DFT results

| Crystal | Space group | Case | Functional | Remark | Work function [eV] |
|---|---|---|---|---|---|
| rhombohedral GaNTi2 | R3m | (11-20) surface, thickness t = 8.9 Å | r2SCAN meta-GGA | - | 3.23 |
| LaAu2Ag2 | I4/mmm | (101) surface, 11.5 Å film | DFT (PBEsol) | - | 4.26 |
| AgSn4Se5 | I4/m | (110) surface, 6.5 Å film | BEEF-vdW | - | 4.58 |
| Mo3NbS4Se4 | - | 2D form | DFT (PBEsol) | - | 5.61 |
| orthorhombic Ge4Ir2LaSr | Amm2 | (010) surface, thickness t = 6.6 Å | optB88-vdW | - | 3.46 |
| Al6La2Pd | - | slab cut parallel to the (10-10) plane, ca. 10 Å thick, in the ordered crystal's own setting | vdW-DF-cx | - | 3.25 |
| NbSiTa | - | slab cut parallel to the (110) plane, ~9 Å thick ({112} of the parent tetragonal lattice) | AM05 | - | 3.70 |
| tetragonal Al3FeRh2 | P4/mmm | (101) surface, thickness t = 8.3 Å | r2SCAN meta-GGA | - | 4.12 |
| monoclinic GePtSb | P21/c | (001) surface, thickness t = 8.8 Å | r2SCAN meta-GGA | - | 4.75 |
| orthorhombic Pt5Sn | Cmmm | (100) surface, thickness t = 10.0 Å | DFT (PBEsol) | - | 5.28 |
| BAs (boron arsenide) | - | slab cut parallel to the (110) plane, ~12 Å thick, outermost As replaced by Sb | WC | - | 4.49 |
| tetragonal AuTa3 | P4/mmm | (110) surface, thickness t = 9.5 Å | HSE03 | - | 4.67 |
| hexagonal Ga2Mg | P63/mmc | (0001) surface, thickness t = 10.2 Å | HSE06 hybrid DFT | - | 4.45 |
| Ti2Ni3Si4 | P-3m1 | (11-20) surface, 3.8 Å film | HSE12s | - | 4.37 |
| Zr2SeTe3 | Pm | sheet, 1 layer | r2SCAN+D3(BJ) | - | 4.94 |
| orthorhombic LaSi3Sr | Cmcm | (100) surface, thickness t = 9.0 Å | r2SCAN+SOC | - | 3.51 |
| UPtAl | P-62m | (10-10) surface, 5.9 Å film | DFT (PBEsol) | - | 3.00 |
| Au5Ag | P-62m | (10-10) surface, 12.9 Å film | r2SCAN meta-GGA | - | 4.93 |
| monoclinic Au6In2Sn | C2/m | (100) surface, thickness t = 8.7 Å | HISS | - | 4.50 |
| cubic NbRu2Zr | Fm-3m | (110) surface, thickness t = 4.5 Å | vdW-DF-C09 | - | 3.80 |
| Ag2PdSn | P-6m2 | (11-20) surface, 6.0 Å film | r2SCAN meta-GGA | - | 4.35 |
| hexagonal LaRhSn | P-62m | (10-10) surface, thickness t = 19.3 Å | DFT (PBEsol) | - | 2.79 |
| tetragonal Co2Ga3Ni | P4/mmm | (110) surface, thickness t = 7.9 Å | HISS | doubtful | 4.50 |
| orthorhombic AuHfNTi | Cmcm | (001) surface, thickness t = 8.6 Å | TM | - | 3.94 |